First-principles data

ZrNbWC<sub>3</sub> in No. 156; SCAN; average DOS within approximately ±0.2 eV of the Fermi level 0.342 states/eV per atom
WMo2 in Fmmm; DFT (r2SCAN); average DOS within approximately ±0.2 eV of the Fermi level 0.511 states/eV per atom; average band velocity magnitude at E<sub>F</sub> 7.704 10⁵ m/s
NiPd5Ge2Si in Pm; DFT-PBEsol; average DOS within approximately ±0.2 eV of the Fermi level 0.246 states/eV per atom
AuScAg<sub>2</sub> in No. 225; DFT-PBE; average DOS within approximately ±0.2 eV of the Fermi level 0.687 states/eV per atom; average band velocity magnitude at E<sub>F</sub> 5.241 10⁵ m/s; c<sub>11</sub> 92.21 GPa; c<sub>12</sub> 104.3 GPa; c<sub>44</sub> 61.05 GPa